First-principles data

According to r²SCAN, RuSi (Pm3̄m) (in tension along [110], other stresses relaxed) (remark: past the first instability in r2SCAN) has a deformation energy ΔE at 7.5% strain in tension of 51.9 meV per atom, a deformation energy ΔE at 10% strain in tension of 90.1 meV per atom, a deformation energy ΔE at 12.5% strain in tension of 135.6 meV per atom, a deformation energy ΔE at 15% strain in tension of 186.3 meV per atom, a deformation energy ΔE at 17.5% strain in tension of 240.6 meV per atom and a deformation energy ΔE at 20% strain in tension of 297.2 meV per atom. According to B2GP-PLYP-D3(BJ)//ωB97X-D3(BJ), the gas-phase dissociative ionization e⁻ + PbI4 → PbI3 + I⁺ + 2 e⁻ (remark: not checked against measurements) has a 0 K thermochemical threshold energy of 11.86 eV. According to HSE06 on r²SCAN+rVV10 geometries, Hf₀.₅Zr₀.₅O₂ (polar orthorhombic, Pca2_1) with Al on 6.25% of cation sites and O-site vacancies of which 1.56% of O sites are compensating and 1.56% uncompensated (stress-free, one quasi-random Hf15Zr15Al2O62 cell, lowest unconstrained path found for polarization reversal in 32 formula units) (remark: the saddle is unconfirmed) has a theoretical band gap (at the transition state) of 2.4 eV. According to ωB97M-V//ωB97X-D3(BJ), gas-phase fragmentation of the InCl₂(OH₂)⁻ anion to InCl₂⁻ and neutral H₂O (remark: not checked against measurements) has a dissociation energy D_0 of 0.49 eV. At the r²SCAN+rVV10 level, a Mo atom (in F4Mo; bonded to 4 F, and to 2 O of the surface) of reacted MoF6 (split into F4Mo (on Mo and O) and 2 × F (on Mo)) on Mo(110), with half a layer of O in threefold hollows (2×1) (coverage 0.89 per nm²) (remark: other products may be lower) shows a shortest Mo–F bond length of 1.85 Å, a distance from Mo to its farthest bonded F neighbor of 2.15 Å, a smallest r(Mo–O) to a substrate atom of 1.86 Å, a longest Mo–O bond length to the surface of 2.13 Å and a Δz above the uppermost heavy atom of the adsorbate-free surface of 1.5 Å. At the r²SCAN+rVV10 level, an unsupported 8-cation-layer Hf₀.₅Zr₀.₅O₂ (011) slab cleaved from the monoclinic P21/c phase (Hf and Zr in alternate planes, at -3% biaxial strain, bare) (remark: this method missed its lab check) shows a bulk-referenced out-of-plane strain between cation planes 7 and 8 (labeled from the higher-vacuum-level side) of -6.7 %. At the ωB97M-V with measured sublimation enthalpies level, the reaction IrCp(CO)2(g) + 5 NH3(g) → Ir(s) + 5 HCN(g) + 2 CO(g) + 15/2 H2(g) (remark: this method missed its lab check) shows a ΔrH(298 K) of 9.22 eV. At the HSE06-D3(BJ) on r²SCAN+rVV10 geometries level, a single Ne atom on free-standing nanoporous graphene (one hexagon of six C atoms removed, 6 pore-edge atoms substituted by O) (remark: r2SCAN+rVV10 missed its lab check on the few such cases measured) shows an Ead at the equilibrium physisorption distance (negative means bound) of -0.040 eV. At the r²SCAN level, an O atom (bonded to 1 In, 1 Ga and 2 Zn; 2.93 Å from the defect) at an O vacancy holding one H (charge +1; as H on metal; the missing O was bonded to 1 Ga and 2 Zn; nearest metals Ga at 1.8 Å, Zn at 2.0 Å, Zn at 2.5 Å, Zn at 3.5 Å and Zn at 3.7 Å) in a-In–Ga–Zn–O with cation ratio In:Ga:Zn = 1:1:2 (remark: not checked against measurements; a learned potential made the glass; without the cell's charged background, about 0.2 eV higher per unit of positive charge; with the core hole its sign may differ) shows an O 1s binding energy shift in the initial-state approximation, relative to the O mean in the pristine film of -0.34 eV and an initial-state contribution to the O 1s binding energy shift, referenced to the same atom with no defect present of 0.17 eV. At the scalar-relativistic CCSD(T) level, an isolated pair of neutral Se and Kr atoms (lowest electronic state found, relative to the separate atoms) (remark: not checked against measurements) shows an interaction energy at a separation of 0.6 Å of 1101.8 eV, an interaction energy at a separation of 0.7 Å of 617.5 eV, an interaction energy at a separation of 0.8 Å of 371.7 eV, an interaction energy at a separation of 0.9 Å of 237.7 eV, an interaction energy at a separation of 1 Å of 157.6 eV and an interaction energy at a separation of 1.1 Å of 105.9 eV. At the DD-RSH-CAM level, Mg on B's site in h-BN (P63/mmc) (remark: this method missed its lab check on levels) shows an emission FWHM at 300 K for electron capture in charge state 0 of 0.76 eV. At the rev-vdW-DF2 level, the reaction SiH2OCH(CH2N(CH3)2)(CH3)* → SiHOCH(CH2N(CH3)2)(CH3)* + H* on Ni/Si-terminated NiSi(010) (axes b < a < c) (remark: not checked against measurements) shows a reaction energy at infinite separation of the adsorbed species of -0.39 eV. At the ωB97M-V//r²SCAN+rVV10 level, trimethylaluminium adsorbed on amorphous HfO₂ with 6.7 OH per 100 Å² of surface (1.19 nm² cell) (remark: not checked against measurements; one patch of a glass that a learned potential made) shows an energy of molecular adsorption, with negative values meaning bound of -1.75 eV. According to ωB97M-V//ωB97X-D3(BJ), the gas-phase dissociation VO(OMe)2⁻ → V(OMe)2⁻ + O (remark: not checked against measurements; unsure, as CCSD(T) disagrees) has a dissociation energy D_0 of 6.64 eV. According to RPBE, interstitial N at the tetragonal MoSi₂(110)/Si-terminated 3C-SiC(111) coincidence interface (one solute atom per 0.71 nm², matched at 4:9 surface cells, rotated by 0.1°, SiC strained by -2% and -2.3%) (remark: the same calculation in r2SCAN missed its lab check; an idealized interface, with no sites tried inside the SiC) has an effect of solute on work of separation, per solute atom, Rice-Wang (positive = cohesion-enhancing, negative = embrittling), MoSi₂-side fracture surface carrying the solute of 0.03 eV. At the rev-vdW-DF2 level, an adatom of Pt on free-standing monolayer 2H-MoSe2 (remark: not checked against measurements) shows a formation energy of the neutral defect relative to bulk fcc Pt of 2.94 eV. At the RPBE//rev-vdW-DF2 level, Ru(acac)3 on the Si-covered Ru(0001) surface (Si coverage 12.6 nm⁻²) (1.59 nm² cell, acac: acetylacetonate) (remark: the same calculation in rev-vdW-DF2 missed its lab check on clean surfaces; the surface itself rearranges; an adsorbed state may be short-lived; the layer has a lower arrangement that the search missed; the search may have missed a lower arrangement of the layer; it binds differently on the clean surface) shows an adsorption energy difference from the bare surface (positive if weaker) of -0.65 eV. According to LAK on r²SCAN geometries, an O atom (bonded to 4 In; 3.92 Å from the defect) at interstitial H (charge -1; as H on metal; nearest metals In at 1.8 Å, In at 2.0 Å, In at 2.2 Å, In at 3.0 Å and In at 3.4 Å) in amorphous In2O3 (remark: such values missed their lab check; a learned potential made the glass; usually not the lowest form at this charge; includes a lasting rearrangement of the glass) has a C_Q (e²qQ/h) of ¹⁷O of -2.61 MHz. At the r²SCAN+rVV10 level, the reaction Al* + CF3COOH(g) → Al(CF3COO)* + H* (on O) at a top Al atom (originally bonded to 3 O) on amorphous Al₂O₃ at zero adsorbate coverage (1.11 nm² cell) (remark: not checked against measurements; one patch of a glass that a learned potential made) shows a reaction energy of the ligand uptake step of -2.89 eV. At the HSE06 on r²SCAN geometries level, a Ga atom (bonded to 5 O; 3.96 Å from the defect) at interstitial H (charge +1; as a hydroxyl; nearest metals Ga at 2.3 Å, Ga at 2.4 Å, Ga at 2.4 Å, Ga at 2.8 Å and Ga at 3.0 Å) in amorphous Ga2O3 (remark: such values missed their lab check; a learned potential made the glass; the sign means little, as η is near 1) shows a ⁷¹Ga QCC (C_Q) of 9.8 MHz. According to ωB97M-V//ωB97X-D3(BJ), the loss of Cl⁻ from BFCl on gas-phase electron attachment to leave neutral BF (remark: not checked against measurements) has a 0 K thermochemical threshold energy of -0.83 eV. According to LDA, wurtzite AlN with Sc on 29.2% of the cation sites (stress-free, one quasi-random Al34Sc14N48 cell, uniform polarization reversal through the layered hexagonal structure) (remark: not checked against measurements) has a switching barrier Eb of 64.8 meV per formula unit and a total energy change on polarization reversal with the dopant configuration frozen of 2.1 meV per formula unit. At the HSE06 on r²SCAN geometries level, an added Cu atom in a-Al₃O₃N (mean over cells' lowest sites) (remark: not checked against measurements; a learned potential made the glass; a charge between them is left out, as it didn't stay on the guest) shows a (+/−) level relative to the valence band maximum of 3.76 eV. According to transition-state theory on rev-vdW-DF2//r²SCAN+rVV10, the reaction [C6H6N]* + Ru(tmm)(CO)3 → [C6H6N]Ru(tmm)(CO)2* + CO (Ru(tmm)(CO)3 = tricarbonyl(trimethylenemethane)ruthenium) at a full inhibitor layer of aniline (bound by aniline → C6H6N* + ½ H2; 4.5 per nm²), less one molecule per cell, on clean TiN (100) facet (1.78 nm² cell, gas at 10 Pa) (remark: not checked against measurements; an unconfirmed saddle; with estimated vibrations) has a log10 of the surface reaction rate constant relative to the adsorbed state, k in s⁻¹, T = 250 °C of -9.2. At the r²SCAN level, a Ga atom (bonded to 4 O; 3.60 Å from the defect) at an O vacancy holding one H (charge -1; as H on metal; the missing O was bonded to 3 In; nearest metals In at 1.9 Å, In at 1.9 Å, In at 2.0 Å, Zn at 2.9 Å and Ga at 3.5 Å) in amorphous InGaZnO₄ quenched at 3 K/ps (remark: such values missed their lab check; a learned potential made the glass; metals trap two of the electrons, and in HSE06 such forms are almost never as stable as charge +1; includes a lasting rearrangement of the glass) shows a ⁷¹Ga QCC (C_Q) of 15.8 MHz and an asymmetry ηQ of the quadrupole coupling tensor of 0.59. According to harmonic transition-state theory on r²SCAN+rVV10//rev-vdW-DF2, *CHNH₂ → *CHNH + *H on CoSi₂(111) (Si-terminated) (remark: the same calculation in rev-vdW-DF2 missed its lab check on barriers) has a 200 °C forward rate constant, log10(k/s⁻¹) of 5.2, a 300 °C forward rate constant, log10(k/s⁻¹) of 6.8, a 400 °C forward rate constant, log10(k/s⁻¹) of 7.9 and a log₁₀(k_−1/s⁻¹), reverse step, per site with θ = 1 for each reacting adsorbate, T = 300 °C of 1.2. According to harmonic transition-state theory on RPBE//rev-vdW-DF2, the reaction cyclo[CCCHCHCH]* → CHCHCHCC* on Al-terminated RuAl(100) precovered with 5.6 Cl per nm² (1.07 nm² cell) (remark: the layer rearranges into a higher form than its reference, and a lower one may exist; the search may have missed a lower arrangement of the layer) has a 200 °C forward rate constant, log10(k/s⁻¹) of -2.8, a 300 °C forward rate constant, log10(k/s⁻¹) of 0.1 and a 400 °C forward rate constant, log10(k/s⁻¹) of 2.1. At the HSE06 on r²SCAN geometries level, an O atom (bonded to 2 In and 1 Zn; 2.92 Å from the defect) at an O vacancy (charge +2; the missing O was bonded to 1 In, 1 Ga and 2 Zn; nearest metals Zn at 2.6 Å, Zn at 2.9 Å, Ga at 3.1 Å, In at 3.1 Å and In at 3.4 Å) in a-In–Ga–Zn–O with cation ratio In:Ga:Zn = 3:1:2 (remark: such values missed their lab check; a learned potential made the glass; includes a lasting rearrangement of the glass) shows a C_Q (e²qQ/h) of ¹⁷O of 6.62 MHz. According to r²SCAN, a Si dangling bond (backed by two Si and one O) near the interface of SiO2 on Si(001) under 1.5% biaxial tension (0.8 Å into the Si from interface 2) (remark: one site in one model; shallow levels aren't counted) has an energetically favored charge state with EF at the VBM of silicon of 1 e and an equilibrium charge state at EF = EC in Si of 0.00 e. At the r²SCAN+rVV10//rev-vdW-DF2 level, NiSi₂(111)-Si surface carrying an atomic I adlayer (1.15 nm² cell) (remark: not checked against measurements) shows a ΔEf per adsorbate at 6.1 nm^-2 vs. I2(g), mean of -1.31 eV, a ΔEf per adsorbate at 6.9 nm^-2 vs. I2(g), mean of -1.27 eV and a ΔEf per adsorbate at 7.8 nm^-2 vs. I2(g), mean of -1.25 eV. At the optB88-vdW//rev-vdW-DF2 level, the decomposition of SiClF₂* into SiClF* and F* over Si/Ti-terminated TiSi₂(131) in the C54 phase (lattice constants ordered a < b < c) (remark: not checked against measurements) shows a reaction energy at infinite separation of the adsorbed species of -0.50 eV. At the HSE06 + transition-state theory with r²SCAN prefactors level, an O vacancy in amorphous In-Ga-Zn oxide (In:Ga:Zn = 2:1:3) (162-atom sample no. 1) (remark: a learned potential made the glass; not checked against measurements; corrected for the glass's own relaxation) shows an activation energy of the defect's diffusivity at charge +2, 100 to 400 °C of 1.77 eV and an Arrhenius pre-exponential of the diffusivity as log10(D0 in cm²/s), q = +2, T = 100–400 °C of -1.8.